DFT results

reaction Rh(EtCp)(cod)* + O* → Rh(EtCp)* + cyclo[CH(O)CH2CH2CHCHCH2CH2CH]* on Rh(100), cod: 1,5-cyclooctadiene by RPBE//rev-vdW-DF2 (remark: this method puts whole depositions too far uphill; an adsorbed state has a lower form, perhaps behind a barrier) -> reaction energy for separately adsorbed reactants and products -0.90 eV
the reaction (Cp)* → cyclo[CCHCHCHCH]* + H* on Pt(111) by rev-vdW-DF2 (remark: not checked against measurements) -> reaction energy for separately adsorbed reactants and products 0.78 eV
dissociation of adsorbed SiCl3I into adsorbed SiCl3 and I on Si/Ti-terminated C54 TiSi2(131) (a < b < c setting) by r2SCAN+rVV10//rev-vdW-DF2 (remark: not checked against measurements; an adsorbate has partly split) -> reaction energy for separately adsorbed reactants and products -1.39 eV
α-cristobalite SiO2(101) with 4.9 single silanols per nm², etch step (*CH2)2(*O)SiF + CH3F(g) → (*CH2)2SiF2 + *OCH3 (CH3F breaking the Si-O back bond; CH2 in place of two of the site's O neighbours), 1.63 nm² cell by RPBE//r2SCAN+rVV10 (remark: not checked against measurements) -> product energy minus the sum of the isolated reactant energies 1.41 eV
Si(100)(2×1)-F, one F atop each dimer atom, etch step (*Si)2(*SiF)CF + F(g) → (*Si)2CF2 + *SiF• (F• breaking the C-Si dimer bond, from the C side; C in place of the reacting Si atom), 1.18 nm² surface cell by r2SCAN+rVV10 (remark: not checked against measurements; other bonds change too) -> reaction energy with the separated reactants as the zero of energy -4.59 eV
amorphous ZnSnO3, reaction Sn-O + H2O → Sn-OH + H-O of one molecule with one Sn-O bond, at one 2.29 Å bond picked for a low product, with the attacked Sn bonded to 6 O, and the leaving O to 2 Zn and 2 Sn at angles of 97°, 102° and 133° to the bond by r2SCAN+rVV10 (remark: this method missed its lab check on reaction energies; a learned potential made the glass; other bonds change too; the search is unsure in glasses with a metal; the attacked bond doesn't fully break) -> ΔrE relative to the infinitely separated molecule and glass, negative if exoergic -0.42 eV
Co(0001) clean surface, reaction Cl* + H* → HCl (ligand's removal by adsorbed hydrogen; following HCl → Cl* + H*), 0.84 nm² surface cell by RPBE//r2SCAN+rVV10 (remark: not checked against measurements) -> reaction energy including product desorption 1.32 eV, pre-desorption reaction energy (to adsorbed products) 1.51 eV, product desorption energy -0.19 eV
GaF3(01-12) with one added GaF3 unit, ligand transfer F* + HCl → Cl* + HF, which hands Cl to the added Ga atom (originally bonded to 6 F), 2.01 nm² surface cell by RPBE//r2SCAN+rVV10 (remark: not checked against measurements; a surface atom is also pulled from its site; the product has a lower form) -> energy change of reaction, separated reactants to products after desorption -0.58 eV, E_des of the gaseous product 0.69 eV
the reaction CH3OH* → CH3O* + H* on Ru(0001) precovered with 1.9 (MeCp) per nm², 1.59 nm² cell by RPBE//rev-vdW-DF2 (remark: not checked against measurements) -> reaction energy for separately adsorbed reactants and products -0.48 eV
the reaction HCOOH* → HCO* + OH* on Mo(110) precovered with 1.7 (CH3)3CN per nm², 1.75 nm² cell by RPBE//rev-vdW-DF2 (remark: not checked against measurements) -> reaction energy for separately adsorbed reactants and products -1.46 eV
amorphous TeO2, reaction Te-O + NH3 → Te-NH2 + H-O of one molecule with one Te-O bond, lowest found in a search over such bonds by PBE0-D3(BJ) on r2SCAN+rVV10 geometries (remark: the same calculation in r2SCAN+rVV10 missed its lab check on reaction energies; a learned potential made the glass) -> ΔrE relative to the infinitely separated molecule and glass, negative if exoergic -0.21 eV
step from cyclo[CCHCHCHCH]* and O* (initial state) to cyclo[CCCHCHCH]* and OH* (final state) on the Ir(100) facet by optB88-vdW//rev-vdW-DF2 (remark: not checked against measurements) -> reaction energy for separately adsorbed reactants and products -0.07 eV
silicon-rich hydrogenated amorphous silicon nitride (SiN:H) with 13% H (modelled as Si52N56H16), reaction Si-Si + H2 → Si-H + H-Si of one molecule with one Si-Si bond, at one 2.6 Å bond picked for a low transition state, with the attacked Si bonded to 2 N and 2 Si, and the leaving Si to 1 N and 3 Si at angles of 109°, 112° and 126° to the bond by r2SCAN on r2SCAN+rVV10 geometries (remark: the same calculation in r2SCAN+rVV10 missed its lab check on reaction energies; the glass is a bond-switching model) -> ΔrE relative to the infinitely separated molecule and glass, negative if exoergic -0.07 eV
Cl abstraction from adsorbed SiCl3OC(CH3)(CHC(CH3)(O)), giving SiCl2OC(CH3)(CHC(CH3)(O))* + Cl*, on Co/Si-terminated CoSi2(110) by optB88-vdW//rev-vdW-DF2 (remark: not checked against measurements; a lower, chelated state may have been missed) -> reaction energy for separately adsorbed reactants and products -0.76 eV
surface reaction Ta(NH3)I(ads) → Ta(NH2)(HI)(ads) on N-terminated ε-TaN(10-11) by r2SCAN+rVV10//rev-vdW-DF2 (remark: this method puts whole depositions too far uphill) -> reaction energy for separately adsorbed reactants and products 1.33 eV
reaction HfH(cyclo[CCHCHCHCH])(Cp)* → HfH(cyclo[CCHCHCHCH])* + (Cp)* on Hf/N-terminated HfN(100) by r2SCAN+rVV10//rev-vdW-DF2 (remark: this method puts whole depositions too far uphill) -> reaction energy for separately adsorbed reactants and products 0.49 eV